First-principles data

formula & system & functional & remark & result \\
\hline
fluorinated (1̄11) facet of m-HfO₂ (θ_F = 18.3 nm⁻²) & O atom (bonded to C; one of 5 alike) of intact adsorbed dicobalt hexacarbonyl tert-butylacetylene, coverage 0.76 per nm² & r²SCAN ΔSCF on r²SCAN+rVV10 geometries & its lab check passed, but had no case like this; the surface is metastable, as it has a lower form; a bond of the surface opens; less sure, as electrons probably drifted into a level that the hole pulls down & binding energy E_b of the oxygen 1s level with respect to the vacuum level of the surface without adsorbates (calibrated to one measured line) 539.50 eV; O 1s CLS relative to the substrate component 1.66 eV; final-state contribution to the O 1s core-level shift relative to the substrate peak 0.77 eV \\
hydroxylated wurtzite ZnO(0001), with 5.6 bridging OH per nm² & O atom (in C4H9O; bonded to C, and to 2 Zn of the surface) of the adsorbed product of the step OH* + tBuOH → OtBu* + H2O, coverage 0.92 per nm² & PBEsol ΔSCF on r²SCAN+rVV10 geometries & the slab has an unscreened polarization field; the slab's own field lowers the top's lines by roughly 0.2 eV against the substrate's; the product may have lower forms & binding energy E_b of the oxygen 1s level with respect to the vacuum level of the surface without adsorbates (calibrated to one measured line) 534.13 eV; O 1s CLS relative to the substrate component 0.61 eV \\
hydroxylated anatase TiO₂(001) surface (4.7 terminal OH/nm²) & surface O atom (bonded to 2 H and Ti; donating 2 H bonds to O; 0.3 Å above the adsorbate-free surface's top heavy atom) beside reacted HF (split into F (on Ti) and H (on O)), coverage 0.78 per nm² & PBEsol ΔSCF on r²SCAN+rVV10 geometries & its lab check passed, but had no case like this; the real surface's full reconstruction is left out; other products may be lower & binding energy E_b of the oxygen 1s level with respect to the vacuum level of the surface without adsorbates (calibrated to one measured line) 538.85 eV; O 1s CLS relative to the substrate component 3.16 eV \\
bare (010) face of beta-Ga₂O₃ & surface O atom (bonded to 2 Ga, and to Hf of the adsorbate; 0.1 Å below the adsorbate-free surface's top heavy atom; one of 2 alike) beside intact adsorbed Hf(NMe2)4, coverage 0.73 per nm² & PBEsol ΔSCF on r²SCAN+rVV10 geometries & its lab check passed, but had no case like this; the surface is metastable, as it has a lower form; partly dissociated, with a bond stretched by over 18%; a bond of the surface opens & binding energy E_b of the oxygen 1s level with respect to the vacuum level of the surface without adsorbates (calibrated to one measured line) 536.41 eV; O 1s CLS relative to the substrate component -0.02 eV \\
α-cristobalite SiO₂ (101) with silanol number α_OH = 4.9 nm⁻² (single silanols) & O atom (in C8H24N4O3Ta; bonded to H and O) of the adsorbed product of the step O-Ta(NMe2)4* + O3 → O-Ta(NMe2)3(NMeCH2-OOOH)* (earlier: Ta(NMe2)5 binds at O-H and loses NMe2 as HNMe2), coverage 0.61 per nm² & PBEsol ΔSCF on r²SCAN+rVV10 geometries & its lab check passed, but had no case like this; the product may have lower forms; less sure, as electrons probably drifted into a level that the hole pulls down & binding energy E_b of the oxygen 1s level with respect to the vacuum level of the surface without adsorbates (calibrated to one measured line) 539.32 eV; O 1s CLS relative to the substrate component 1.37 eV \\
clean α-Al₂O₃(11̄02) surface & surface O atom (bonded to H and 3 Al; donating an H bond to O; 0.1 Å above the adsorbate-free surface's top heavy atom) beside reacted acetylacetone (enol) (split into C5H7O2 (on Al) and H (on O)), coverage 0.82 per nm² & HSE06 ΔSCF on r²SCAN+rVV10 geometries & other products may be lower & binding energy E_b of the oxygen 1s level with respect to the vacuum level of the surface without adsorbates (calibrated to one measured line) 537.91 eV; O 1s CLS relative to the substrate component 2.01 eV \\
amorphous Ta2O5 with 4.7 OH per nm² & surface O atom (bonded to 2 H and Ta; donating an H bond to Cl; 2.0 Å below the adsorbate-free surface's top heavy atom) beside reacted HCl (split into Cl (on Ta) and H (on O)), coverage 0.79 per nm² & PBEsol ΔSCF on r²SCAN+rVV10 geometries & its lab check passed, but had no case like this; one small patch, and a learned potential made the glass; the surface is metastable, as it has a lower form; other products may be lower & binding energy E_b of the oxygen 1s level with respect to the vacuum level of the surface without adsorbates (calibrated to one measured line) 538.64 eV; O 1s CLS relative to the substrate component 3.30 eV \\
pristine Cu(111) & O atom (bonded to H and P; one of 2 alike) of intact adsorbed BuPO3H2, coverage 0.67 per nm² & PBEsol ΔSCF on r²SCAN+rVV10 geometries & its lab check passed, but had no case like this & O 1s binding energy (referenced to the Fermi level, calibrated to one measured line) 532.91 eV \\
hydroxylated monoclinic ZrO2(-111), with 4.5 bridging OH per nm² & surface O atom (bonded to H and Zr; 0.8 Å above the adsorbate-free surface's top heavy atom) beside intact adsorbed Ti(NMe2)4, coverage 0.75 per nm² & PBEsol ΔSCF on r²SCAN+rVV10 geometries & its lab check passed, but had no case like this; a bond of the surface opens & binding energy E_b of the oxygen 1s level with respect to the vacuum level of the surface without adsorbates (calibrated to one measured line) 535.14 eV; O 1s CLS relative to the substrate component 0.31 eV \\
pristine Pt(111) & O atom (bonded to 3 Pt of the surface) of the adsorbed product of the step OH* → O* + H* (earlier: OH is adsorbed alone), coverage 0.94 per nm² & PBEsol ΔSCF on r²SCAN+rVV10 geometries & the program warned about the relaxation's electronic state; the product may have lower forms & O 1s binding energy (referenced to the Fermi level, calibrated to one measured line) 530.28 eV \\
(OH + H)/GaAs(110) (one Ga-OH bond per top Ga, one As-H bond per top As) & surface O atom (bonded to Ga, and to W of the adsorbate; 0.1 Å below the adsorbate-free surface's top heavy atom) beside the adsorbed product of the step O-H* + WF6 → O-WF5* + HF, coverage 0.74 per nm² & HSE06 ΔSCF on r²SCAN+rVV10 geometries & its lab check passed, but had no case like this; the surface is metastable, as it has a lower form; the product may have lower forms; less sure, as electrons probably drifted into a level that the hole pulls down & binding energy E_b of the oxygen 1s level with respect to the vacuum level of the surface without adsorbates (calibrated to one measured line) 536.58 eV \\